Relaxed structures from a DFT study of Al on Si's site next to B on Si's site in SiC (F-43m); 3C polytype

They can include metastable forms, forms that only their symmetry keeps from distorting, and reference structures, such as a clean host or a free molecule. Many lattices were held, and may come from another functional. Learned potentials proposed many of the starting structures, and made any amorphous part.

A supercell with the defect (1 Al, 1 B, 45 C and 43 Si atoms, charge -1, net moment 1 μB), relaxed in r2SCAN:
90
Lattice="6.535 6.535 -4.3567 -6.535 4.3567 -6.535 -6.535 4.3567 6.535" pbc="T T T"
C -1.08 9.797 -9.824
Si -2.165 10.892 -8.721
C -1.106 7.611 -7.624
C -3.268 9.803 -7.629
C 1.087 9.795 -7.624
Si -4.351 6.5 -6.565
Si -0.005 6.535 -6.536
Si -2.186 8.709 -6.539
Si 2.178 8.713 -6.537
Si -4.36 10.89 -6.522
Si -0.012 10.899 -6.549
C -5.438 5.448 -5.454
C -3.272 7.612 -5.457
C -1.098 9.805 -5.452
C -5.372 14.228 -5.51
C -1.1 5.455 -5.442
C 1.086 7.626 -5.446
C -5.459 9.79 -5.447
C -3.324 11.939 -5.402
Si -4.359 4.353 -4.363
Si -6.538 6.523 -4.36
Si -2.182 6.538 -4.357
Si -4.362 8.705 -4.361
Si -0.009 8.717 -4.363
Si -6.535 10.895 -4.355
Si -2.194 10.894 -4.357
Si -4.361 13.085 -4.376
Si 2.177 6.544 -4.348
C -1.077 3.257 -3.265
C -7.597 5.416 -3.321
C -3.267 5.442 -3.266
C 1.087 5.448 -3.267
C -5.449 7.623 -3.267
C -1.092 7.627 -3.265
C 3.261 7.639 -3.252
C -7.622 9.808 -3.267
C -3.268 9.793 -3.263
C 1.078 9.807 -3.281
C -5.454 11.992 -3.266
Si -2.174 4.352 -2.176
Si 2.177 4.354 -2.177
Si -4.36 6.536 -2.178
Si 0.001 6.539 -2.175
Al -8.733 6.552 -2.16
Si -6.533 8.72 -2.165
Si -2.178 8.718 -2.173
Si 2.164 8.74 -2.152
Si -8.745 10.858 -2.175
Si -4.354 10.9 -2.183
Si -6.547 13.063 -2.181
C -9.869 9.733 -1.154
C -1.089 1.091 -1.082
C -3.269 3.268 -1.088
C 1.085 3.266 -1.084
C -5.453 5.45 -1.092
C -1.089 5.445 -1.09
C -3.267 7.628 -1.088
C 1.086 7.622 -1.088
C -5.434 9.816 -1.088
C -1.087 9.805 -1.088
C -3.262 11.984 -1.089
C -7.582 7.685 -1.045
Si -2.182 2.179 0.009
Si -0.01 4.349 0.01
Si -4.36 4.365 -0.003
Si -2.169 6.547 -0.003
Si -6.539 6.551 0.001
Si -13.035 8.708 -0.026
Si -8.729 8.718 -0.02
Si -4.355 8.717 0.007
Si 0.037 8.748 0.004
Si -2.173 10.895 0.003
C -1.11 3.269 1.106
C -7.619 5.447 1.091
C -3.266 5.464 1.075
C -9.8 7.623 1.09
C -5.437 7.621 1.104
C -1.074 7.637 1.082
C -3.265 9.809 1.095
Si -6.514 4.358 2.197
Si -2.207 4.375 2.203
Si -8.709 6.536 2.175
Si -4.351 6.517 2.202
Si -6.538 8.713 2.176
Si -2.171 8.711 2.177
C -3.437 3.439 3.275
C -5.409 5.411 3.294
C -3.264 7.625 3.269
B -4.31 4.309 4.423
Si -6.509 6.51 4.367

A supercell with the defect (1 Al, 1 B, 45 C and 43 Si atoms, charge -1, net moment 1 μB), relaxed in HSE06:
90
Lattice="6.535 6.535 -4.3567 -6.535 4.3567 -6.535 -6.535 4.3567 6.535" pbc="T T T"
C -1.081 9.796 -9.824
Si -2.165 10.89 -8.722
C -1.106 7.611 -7.624
C -3.269 9.803 -7.629
C 1.087 9.795 -7.624
Si -4.35 6.501 -6.566
Si -0.006 6.534 -6.535
Si -2.186 8.709 -6.539
Si 2.178 8.713 -6.538
Si -4.361 10.888 -6.523
C -5.438 5.448 -5.454
C -3.272 7.612 -5.457
C -1.098 9.805 -5.451
C -5.372 14.231 -5.51
C -1.1 5.454 -5.442
C 1.086 7.626 -5.446
C -5.459 9.79 -5.447
C -3.327 11.938 -5.401
Si -4.358 4.353 -4.363
Si -6.535 6.523 -4.361
Si -2.182 6.537 -4.357
Si -4.361 8.705 -4.361
Si -0.009 8.717 -4.364
Si -6.534 10.896 -4.355
Si -2.192 10.894 -4.354
Si -4.364 13.089 -4.377
Si 2.176 6.543 -4.348
C -1.075 3.255 -3.265
C -7.597 5.416 -3.324
C -3.267 5.441 -3.266
C 1.086 5.447 -3.267
C -5.448 7.623 -3.267
C -1.092 7.627 -3.265
C 3.261 7.638 -3.252
C -7.62 9.809 -3.267
C -3.268 9.793 -3.263
C 1.078 9.807 -3.281
C -5.454 11.993 -3.267
Si -2.172 4.35 -2.178
Si -6.546 4.363 -2.192
Si 2.177 4.354 -2.177
Al -8.721 6.541 -2.15
Si -4.359 6.536 -2.178
Si 0 6.537 -2.176
Si -6.531 8.721 -2.166
Si -2.178 8.718 -2.173
Si 2.158 8.734 -2.156
Si -8.746 10.858 -2.173
Si -4.354 10.901 -2.183
Si -6.547 13.063 -2.181
C -9.871 9.733 -1.155
C -1.089 1.091 -1.082
C -3.269 3.267 -1.089
C 1.085 3.265 -1.084
C -5.453 5.45 -1.092
C -1.089 5.444 -1.09
C -3.267 7.628 -1.087
C 1.085 7.622 -1.087
C -5.433 9.816 -1.088
C -1.087 9.805 -1.088
C -3.261 11.984 -1.089
C -7.582 7.688 -1.045
Si -2.182 2.179 0.008
Si -0.01 4.349 0.008
Si -4.359 4.364 -0.004
Si -2.168 6.547 -0.004
Si -6.537 6.551 0.003
Si -13.035 8.708 -0.027
Si -8.733 8.722 -0.021
Si -4.356 8.716 0.008
Si 0.037 8.75 0.006
Si -2.173 10.895 0.003
C -1.11 3.268 1.106
C -7.617 5.446 1.093
C -3.266 5.463 1.075
C -9.799 7.623 1.091
C -5.436 7.618 1.106
C -1.074 7.637 1.082
C -3.266 9.809 1.095
Si -6.512 4.359 2.2
Si -2.199 4.38 2.199
Si -8.708 6.537 2.175
Si -4.352 6.514 2.206
Si -6.538 8.712 2.176
Si -2.172 8.71 2.177
C -3.456 3.458 3.266
C -5.393 5.395 3.308
C -3.264 7.625 3.269
B -4.329 4.33 4.415
Si -6.506 6.506 4.365

A supercell with the defect (1 Al, 1 B, 45 C and 43 Si atoms, charge -1, net moment 1 μB), relaxed in PBEsol:
90
Lattice="6.535 6.535 -4.3567 -6.535 4.3567 -6.535 -6.535 4.3567 6.535" pbc="T T T"
C -1.079 9.796 -9.826
Si -2.164 10.89 -8.723
C -1.107 7.61 -7.625
C -3.267 9.803 -7.63
C 1.087 9.795 -7.624
Si -4.349 6.5 -6.567
Si -0.006 6.534 -6.536
Si -2.186 8.709 -6.539
Si 2.178 8.713 -6.537
Si -4.359 10.889 -6.523
Si -0.013 10.898 -6.547
C -5.438 5.449 -5.455
C -3.273 7.612 -5.458
C -1.098 9.804 -5.451
C -5.366 14.237 -5.519
C -1.102 5.455 -5.444
C 1.086 7.625 -5.446
C -5.458 9.791 -5.448
C -3.322 11.938 -5.4
Si -4.359 4.353 -4.363
Si -6.537 6.524 -4.361
Si -2.182 6.538 -4.356
Si -4.362 8.705 -4.361
Si -0.008 8.716 -4.361
Si -6.535 10.896 -4.355
Si -2.191 10.894 -4.354
Si -4.363 13.09 -4.38
Si 2.177 6.543 -4.347
C -1.075 3.255 -3.264
C -7.596 5.414 -3.323
C -3.267 5.441 -3.265
C 1.086 5.448 -3.268
C -5.448 7.623 -3.267
C -1.092 7.627 -3.264
C 3.261 7.638 -3.252
C -7.622 9.808 -3.268
C -3.268 9.792 -3.264
C 1.079 9.807 -3.28
C -5.454 11.994 -3.268
Si -2.173 4.35 -2.176
Si 2.176 4.354 -2.177
Si -4.36 6.536 -2.177
Si 0.001 6.539 -2.175
Al -8.74 6.557 -2.17
Si -6.533 8.721 -2.167
Si -2.178 8.718 -2.172
Si -8.746 10.856 -2.174
Si -4.354 10.901 -2.185
Si -6.548 13.063 -2.181
Si 2.17 8.742 -2.147
C -9.879 9.73 -1.164
C -1.089 1.09 -1.082
C -3.269 3.267 -1.088
C 1.084 3.267 -1.083
C -5.453 5.45 -1.092
C -1.089 5.445 -1.09
C -3.268 7.628 -1.088
C 1.088 7.622 -1.088
C -5.433 9.817 -1.089
C -1.087 9.805 -1.088
C -3.261 11.984 -1.09
C -7.582 7.687 -1.045
Si -2.181 2.179 0.009
Si -0.012 4.349 0.011
Si -4.359 4.364 -0.001
Si -6.539 6.548 0.002
Si -2.169 6.548 -0.003
Si -13.033 8.707 -0.028
Si -8.736 8.721 -0.024
Si -4.356 8.716 0.008
Si 0.039 8.75 0.006
Si -2.173 10.895 0.003
C -1.111 3.269 1.106
C -7.615 5.445 1.095
C -3.266 5.465 1.075
C -9.8 7.624 1.09
C -5.437 7.617 1.108
C -1.073 7.638 1.081
C -3.266 9.809 1.095
Si -6.508 4.359 2.205
Si -2.211 4.37 2.207
Si -8.708 6.536 2.175
Si -4.354 6.511 2.21
Si -6.54 8.712 2.175
Si -2.172 8.71 2.176
C -3.437 3.441 3.279
C -5.387 5.39 3.322
C -3.264 7.626 3.269
B -4.334 4.332 4.4
Si -6.505 6.506 4.366

A supercell with the defect (1 Al, 1 B, 45 C and 43 Si atoms, charge -1, net moment 1 μB), relaxed in RPBE:
90
Lattice="6.535 6.535 -4.3567 -6.535 4.3567 -6.535 -6.535 4.3567 6.535" pbc="T T T"
C -1.079 9.796 -9.826
Si -2.164 10.89 -8.723
C -1.106 7.611 -7.625
C -3.267 9.803 -7.629
C 1.087 9.795 -7.624
Si -4.349 6.501 -6.567
Si -0.006 6.534 -6.536
Si -2.186 8.709 -6.539
Si 2.178 8.713 -6.537
Si -4.359 10.889 -6.523
Si -0.012 10.898 -6.548
C -5.438 5.449 -5.455
C -3.273 7.612 -5.457
C -1.097 9.805 -5.451
C -5.368 14.236 -5.518
C -1.102 5.455 -5.444
C 1.086 7.625 -5.446
C -5.458 9.791 -5.448
C -3.322 11.939 -5.401
Si -4.359 4.353 -4.363
Si -6.537 6.524 -4.361
Si -2.182 6.538 -4.356
Si -4.362 8.705 -4.361
Si -0.008 8.716 -4.362
Si -6.535 10.896 -4.355
Si -2.192 10.895 -4.355
Si -4.363 13.089 -4.38
Si 2.177 6.543 -4.347
C -1.076 3.255 -3.265
C -7.597 5.415 -3.322
C -3.267 5.441 -3.266
C 1.086 5.447 -3.267
C -5.448 7.623 -3.267
C -1.092 7.627 -3.264
C 3.261 7.638 -3.252
C -7.621 9.808 -3.268
C -3.268 9.793 -3.264
C 1.079 9.807 -3.28
C -5.454 11.994 -3.268
Si -2.173 4.35 -2.176
Si 2.176 4.354 -2.177
Si -4.36 6.536 -2.177
Si 0.001 6.539 -2.175
Al -8.738 6.556 -2.169
Si -6.533 8.721 -2.167
Si -2.178 8.718 -2.172
Si -8.746 10.857 -2.173
Si -4.354 10.901 -2.185
Si -6.547 13.063 -2.181
Si 2.17 8.74 -2.148
C -9.877 9.731 -1.163
C -1.089 1.091 -1.082
C -3.269 3.267 -1.088
C 1.085 3.267 -1.083
C -5.453 5.45 -1.092
C -1.089 5.445 -1.09
C -3.268 7.628 -1.087
C 1.087 7.622 -1.088
C -5.433 9.817 -1.089
C -1.087 9.805 -1.088
C -3.261 11.984 -1.09
C -7.583 7.686 -1.046
Si -2.181 2.179 0.009
Si -0.011 4.349 0.011
Si -4.359 4.364 -0.001
Si -6.539 6.549 0.002
Si -2.169 6.547 -0.003
Si -13.034 8.706 -0.028
Si -8.735 8.721 -0.024
Si -4.356 8.716 0.008
Si 0.039 8.75 0.007
Si -2.173 10.895 0.003
C -1.111 3.269 1.106
C -7.616 5.445 1.095
C -3.266 5.465 1.075
C -9.8 7.624 1.089
C -5.437 7.618 1.107
C -1.073 7.638 1.081
C -3.266 9.809 1.095
Si -6.509 4.36 2.204
Si -2.209 4.371 2.206
Si -8.709 6.536 2.175
Si -4.354 6.511 2.209
Si -6.54 8.712 2.175
Si -2.172 8.71 2.176
C -3.437 3.441 3.278
C -5.39 5.393 3.319
C -3.264 7.626 3.269
B -4.332 4.33 4.403
Si -6.506 6.507 4.366
